When monoclinic ordered Hf0.5Zr0.5O2 (P2_1) is calculated with DFT (r2SCAN), the Hf phonon band center is 161 cm^-1, the Zr phonon band center is 230 cm^-1 and the O phonon band center is 458 cm^-1. When B2 YZn (Pm-3m) is calculated with DFT (r2SCAN), the superconducting energy gap is 0.21 meV, the relative width of the superconducting gap distribution is 56 %, the London penetration depth λ_L is 54 nm, the coherence length is 290 nm, the phonon-enhanced Sommerfeld coefficient is 6.7 mJ/(K² mol of formula units) and the D(E_F) including both spins is 0.92 per eV per atom. When NaTbSe2 (R-3m) is calculated with r2SCAN and r2SCAN+rVV10, the maximum polar-mode LO frequency ω_LO is 224 cm^-1. When orthorhombic Mn2TaO5 (Cmcm) is calculated with r2SCAN+U (remark: has imaginary modes; may be too low, without LO-TO splitting), the maximum phonon frequency is 868 cm^-1. We ran DFT (r2SCAN) on monoclinic Ba3In2(PO4)4 (P2_1/c) (at T = 600 K) and found that its wavenumber below which vibrational modes carry 50% of the heat current is 39 cm^-1 and its wavenumber below which vibrational modes carry 90% of the heat current is 188 cm^-1. When tetragonal ZnInGaTe4 (I-4) (at T = 300 K) is calculated with r2SCAN+rVV10, the wavenumber below which modes carry 50% of the heat in a polycrystal with 100 nm grains is 38 cm^-1 and the wavenumber below which modes carry 90% of the heat in a polycrystal with 100 nm grains is 69 cm^-1. When tetragonal ScIn(PO4)2 (I-4m2) (at T = 300 K) is calculated with DFT (r2SCAN), the median free path of the heat carriers is 30 nm, the median v_g (heat carriers) is 3.9 km s⁻¹ and the median relaxation time of heat-carrying phonons is 7.0 ps. When YBiO4 (P21/c) is calculated with DFT (r2SCAN), the one-dimensional rms displacement of Y atoms at 298 K is 0.071 angstrom, the one-dimensional rms displacement of Bi atoms at 298 K is 0.060 angstrom and the one-dimensional rms displacement of O atoms at 298 K is 0.087 angstrom. We ran DFT (r2SCAN) on orthorhombic Mg2ScPN4 (Pmn2_1) and found that its strongest IR peak position is 827 cm^-1, its maximum IR mode intensity is 1660 km/mol, its ΣI_IR is 9149 km/mol and its maximum polar-mode LO frequency ω_LO is 978 cm^-1. When holes in the valence band of monoclinic Ba2Zr3O8 (C2/m) is calculated with r2SCAN+SOC, the thermoelectric power at 600 K and a carrier density of 1e+18 cm⁻³ is 823 μV/K, the thermoelectric power at 600 K and a carrier density of 1e+19 cm⁻³ is 624 μV/K, the thermoelectric power at 600 K and a carrier density of 1e+20 cm⁻³ is 426 μV/K and the thermoelectric power at 600 K and a carrier density of 1e+21 cm⁻³ is 228 μV/K. When Ga4AlSb5 (R3m) is calculated with r2SCAN+rVV10 and r2SCAN (remark: signs depend on the cell's orientation), the d15 coefficient is 2.7 pC/N, the d22 coefficient is 1.8 pC/N, the d31 coefficient is 1.2 pC/N and the d33 coefficient is -2.4 pC/N. We ran DFT (r2SCAN) on triclinic Lu5Y11O24 (P1) (remark: signs depend on the cell's orientation) and found that its r11 is -0.04 pm/V, its r13 is -0.03 pm/V, its r43 is -0.03 pm/V, its r42 is -0.03 pm/V, its r12 is 0.02 pm/V and its r23 is 0.02 pm/V.